Calculated properties

monoclinic SrCa2Cd3O6 (space group C2/m) by MACE-MPA-0+D3(BJ) (machine-learned potential) -> bulk modulus B0 110 GPa
rhombohedral La6MoO12 (space group R-3), (10-10)-plane biaxial strain: +1.5% by r²SCAN -> cell volume per atom 16.3 Å³/atom
anatase titanium(IV) oxide, uniaxial strain ∥ [100]: -0.75% by PBEsol -> lowest ω_opt(Γ) (< 0 if imaginary) 134.5 1/cm, mean electronic dielectric constant ε∞ 6.646, static refractive index n(0) averaged over directions 2.578 [experiment: unstrained TiO2 (anatase, I41/amd): electronic permittivity = 6.25 (single crystal, from square of refractive index), refractive index = 2.6 (at 589 nm, natural mineral)]
RbCoSe2 (space group I-4m2) by SevenNet-0 (machine-learned potential) -> formation energy from the elements -0.48 eV/atom
cubic Zr6In2N (space group Fm-3m), lattice parameters set to Ti6In2N values by PBEsol -> average DOS within approximately ±0.2 eV of the Fermi level 0.832 states/eV per atom
MgSnP2O8 (space group C2/m), -1% biaxial strain in the (100) plane by r²SCAN -> strain-induced change in total energy 1.656 meV per atom, half-trace of the in-plane stress tensor (compression negative) -2.374 GPa
LaAlGe2 (space group P-3m1) by r²SCAN -> average DOS within approximately ±0.2 eV of the Fermi level 0.360 states/eV per atom
trigonal NaRhSe2 (space group P-3m1) by PBEsol (remark: without LO-TO splitting) -> ω_max(Γ) 245 1/cm
tetragonal In2CdF4 (space group I4/mmm), (001)-plane biaxial strain: +1.2% by r2SCAN+rVV10 -> lowest ω_opt(Γ) (< 0 if imaginary) 61.00 1/cm
tetragonal MgAl (space group P4/mmm) by r²SCAN -> average DOS within approximately ±0.2 eV of the Fermi level 0.377 states/eV per atom, mean magnitude of the group velocity on the Fermi surface 12.15 10⁵ m/s
orthorhombic ordered Sn0.5Si0.5HfO4 (space group Cmmm) by TM (remark: doubtful: it includes the strain energy of another functional's geometry) -> formation energy from the elements -2.88 eV/atom
trigonal Hf2SnS2Se4 (space group P3m1), (0001)-plane biaxial strain: +3% by HSE06+D3(BJ) -> cell volume per atom 23.9 Å³/atom